Calculated properties

Crystal; Symmetry; Case; Functional; Remark; Result
an O vacancy near the interface of amorphous HfO2 on amorphous In3GaZn2O8; -; 1.7 Å into the amorphous In3GaZn2O8 from interface 1, at a site bonded to 1 Ga + 2 In + 1 Zn; HISS; "one site in one model; a metastable level in HSE06; the glass itself may hold the carrier; a nearby site is lower; a lower state of another sort isn't counted; a lower structure may be missing; the same calculation in HSE06 missed its lab check"; E(+2/+1) − EV, with EV of amorphous In3GaZn2O8 2.79 eV
Ga2O3 (amorphous); -; "O atom (bonded to 3 Ga; 3.63 Å from the defect) at an O vacancy (charge 0; the missing O was bonded to 3 Ga; nearest metals Ga at 1.7 Å, Ga at 1.9 Å, Ga at 3.1 Å, Ga at 3.2 Å and Ga at 3.7 Å)"; r²SCAN; "such values missed their lab check; a learned potential made the glass; includes a lasting rearrangement of the glass"; "¹⁷O NMR quadrupolar coupling parameter C_Q 5.93 MHz; η (EFG) 0.37"
dissociation of adsorbed SiI2OCH3 into SiIOCH3* and I* on Si-terminated NbSi2(10-12); -; -; harmonic transition-state theory on RPBE//rev-vdW-DF2; -; "log10 of the forward rate constant in s⁻¹ at 200 °C 10.5; log10 of the forward rate constant in s⁻¹ at 300 °C 10.8; log10 of the forward rate constant in s⁻¹ at 400 °C 11.1"
bare amorphous InGaZnO4; -; "C atom (bonded to 3 H and C; C-C 1.52 Å) of intact adsorbed SiH3(NiPr2), coverage 0.86 per nm²"; PBEsol ΔSCF on r2SCAN+rVV10 geometries; "its lab check passed, but had no case like this; one small patch, and a learned potential made the glass; partly dissociated, with a bond stretched by over 18%; at best metastable, as a reacted form is lower; a bond of the surface opens"; C 1s XPS peak position on a binding-energy scale zeroed at the adsorbate-free surface's vacuum level and calibrated with one measured line 291.09 eV
unsupported (0001) nanosheet of 2 cation layers taken from the wurtzite polymorph of AlN (P6_3mc); -; 2×2 cell, with 1 × (N³⁻ added on the positive face and N³⁻ taken off on the negative face) per 33 Å² cell, faces named by its polarization as cut; r2SCAN+rVV10; "not checked against measurements; the film left that phase as it relaxed, and what it became depends on the search; the phase may yet survive in DFT"; "mean d(M–N_3c) at the P⁻ surface 1.80 Å; mean QTAIM charge of N coordinated by 3 cations at the negative-polarization surface -2.32 e; mean d(M–N_4c) at the P⁻ surface 1.90 Å; mean QTAIM charge of N coordinated by 4 cations at the negative-polarization surface -2.36 e"
atomic Cl adsorbed on Al/Sc-terminated Al3Sc(111) precovered with 13.8 Al per nm²; -; slab area 1.16 × 10⁻¹⁴ cm² per cell; rev-vdW-DF2; -; "net charge of the adsorbed species by Bader analysis -0.83 e; work function change upon adsorption, ΔΦ 0.33 eV; ω_max of the adsorbate (harmonic) 266 cm-1"
peroxide center from intrinsic hole trapping (q = +2) in amorphous indium-gallium-zinc oxide with a metal atom ratio of 10:1:1; -; on atoms within a few Å of an O site at the top of the valence band, originally bonded to Ga at 1.89 Å, In at 2.10 Å, In at 2.25 Å, In at 2.38 Å, Fermi level at the conduction band minimum, against the perfect film; HSE06 (relaxed in HSE06); "a learned potential made the glass; not checked against measurements, and a related check on crystals missed; one site in one model; includes a lasting rearrangement of the glass"; formation energy of the defect in the +2 charge state 2.45 eV
bare Mo(110); -; "MoCl5 adsorbed on a full inhibitor layer of trimethoxy(phenyl)silane (bound by SiPh(OMe)3 → SiC9H13O3* + ½ H2; 1.3 per nm²), less one molecule per cell,, 1.54 nm² cell, gas at 10 Pa"; transition-state theory on rev-vdW-DF2//r2SCAN+rVV10; "not checked against measurements; a better pose may have been missed; the adsorbed precursor is ionized, so this holds only at about one per cell; with estimated vibrations"; common logarithm of the fraction of sites occupied by the intact molecule at equilibrium at 400 °C, disregarding reactions -6.4
Ru-for-Cu substitution in amorphous Cu50Ta50; -; mean across local environments, one per site; PBEsol on r2SCAN geometries; "the same calculation in r2SCAN missed its lab check; a learned potential made the glass; only 2 sites gave a value; sites were chosen for an easy hop of the host's atom"; Q − Q_self for the vacancy hop, with Cu as the self-diffusing atom (barrier difference less binding) 0.00 eV
alpha-quartz silica; -; germanium-oxygen pair (Ge_Si–O_i), charge +1, spin 1/2, about C1 symmetry, nucleus: O with 1 O at 1.31 Å and 1 Ge at 1.93 Å, part of the defect and with the most spin; PBEsol on HSE06 geometries; the sign means little, as η is near 1; eQV_zz/h at the ¹⁷O nucleus -13.3 MHz
BN* + * → B* + N* on Si-terminated TaSi2(10-12), with * a surface site; -; -; harmonic transition-state theory on rev-vdW-DF2; "this method missed its lab check on barriers; the surface itself rearranges"; lg(k_rev/s⁻¹) at 300 °C, site-normalised, unit coverages 4.2
4H-SiC; P63mc; As on Si's site next to N on C's site, 4H polytype, charge +1, spin 1/2, on the hexagonal site of C and the quasi-cubic site of Si, about Cs symmetry, nucleus: C with 4 Si at 1.86 to 1.90 Å, 4.67 Å from the atom with the most spin, mean of 2 alike; HSE; -; "isotropic ¹³C hyperfine coupling constant 14.3 MHz; b(¹³C) (where A∥ = a + 2b) 1.05 MHz; integrated spin magnetization in the atom's Voronoi volume 0.012 electrons; atomic s spin population ρs (PAW sphere) 0.002 electrons; integrated p spin density inside the atomic PAW sphere 0.005 electrons"